Calculated properties

r²SCAN+rVV10 with HSE06 band edges gives the hexagonal InN(11-20)/hexagonal WS₂(0001) heterointerface a valence offset (film less substrate) of -0.05 eV and a conduction offset (film less substrate) of -0.87 eV.

r²SCAN+rVV10 with HSE06 band edges predicts that Ia-3 In2O3(100) on P-421m AgYTe2(001) has a valence offset (film less substrate) of -3.18 eV and a conduction offset (film less substrate) of -2.02 eV.

r²SCAN+rVV10 with HSE06 band edges gives Pm-3m SrZrO3(110) on P3121 B2O3(01-11) a valence offset (film less substrate) of 0.69 eV and a conduction offset (film less substrate) of -2.98 eV.

r²SCAN+rVV10 with HSE06 band edges gives the orthorhombic GeSe(100)/orthorhombic Si₂CN₄(100) heterointerface a valence offset (film less substrate) of 2.34 eV and a conduction offset (film less substrate) of -2.10 eV.

r²SCAN+rVV10 with HSE06 band edges gives the pyrochlore La₂Zr₂O₇(110)/monoclinic InNbO₄(110) heterointerface a valence offset (film less substrate) of 0.35 eV and a conduction offset (film less substrate) of 1.03 eV.

r²SCAN+rVV10 with HSE06 band edges predicts that the orthorhombic GaO₂H(100)/cubic FeSi(100) heterointerface has a valence offset (film less substrate) of -3.77 eV and a conduction offset (film less substrate) of 0.30 eV.

r²SCAN+rVV10 with HSE06 band edges gives the tetragonal Ba₄Sb₂O(001)/orthorhombic Bi₂TeO₅(100) heterointerface a valence offset (film less substrate) of 2.09 eV and a conduction offset (film less substrate) of -0.04 eV.

r²SCAN+rVV10 with HSE06 band edges gives Pnma GeS(100) on F-43m AlSb(110) a valence offset (film less substrate) of -0.83 eV and a conduction offset (film less substrate) of -0.69 eV.